According to DFT-r2SCAN, an In atom (bonded to 6 O; 3.94 Å from the defect) at an O vacancy with one H 3.0 Å away (charge -1; as H on metal; the missing O was bonded to 1 Ga and 2 Zn; the metals nearest to the vacant site are Ga at 1.6 Å, Zn at 1.7 Å, Zn at 2.0 Å, Zn at 3.0 Å and Zn at 3.2 Å) in amorphous In-Ga-Zn-O (In:Ga:Zn = 5:1:3) (remark: such values missed their lab check, which had only other elements; a learned potential made the glass; it may ionize in a larger cell; metals trap two of the electrons, and in HSE06 such forms are almost never as stable as charge +1; the sign means little, as η is near 1) has an indium-115 quadrupolar coupling C_Q of 196 MHz and a η (EFG) of 0.91.